First-principles data

- ordered CuIn₀.₅Ga₀.₅O₂ [P3̄m1]: PW91 (remark: doubtful) hole effective mass mh* harmonically averaged over directions 3.105 m₀